First-principles data

We ran LDA on Ca₂Li₂STeF₂ (P4mm) and found that its hole mass (harmonic mean over directions) is 0.557 m_e.
We ran HSE06 on Fe₂Co₅Ni (I4/mmm) and found that its volume is 11.7 Å³/atom.
When Sr₂Cu₂MgO₂Se₂ (I4/mmm) (external pressure of 16 GPa) is calculated with PBEsol, the mean electron effective mass is 0.41 m_e.
We ran PBEsol on MgZn₃Se₂Te₂ (Pmm2) and found that its mean electron effective mass is 0.10 m_e.
When MgHgZn₂S₃Se (Cm) is calculated with r2SCAN, the volume is 22.7 Å³/atom.
We ran TM on Ba₂MgWO₆ (P4/mmm) (ordered P4/mmm structure with 67% unlike-atom pairs) and found that its energy relative to the Fm-3m order is 96.02 meV/atom.
We ran mBEEF on Hg7Al (Fm-3m) and found that its volume is 25.3 Å³/atom.
When Rb₂KNbO₄ (I-42m) is calculated with PBE0, the volume is 23.7 Å³/atom.